Computed values

When B2AsP (No. 115) is calculated with GFN1-xTB (tight binding), the excess enthalpy over a mechanical mixture of F-43m BP and F-43m BAs is 14.89 meV per atom.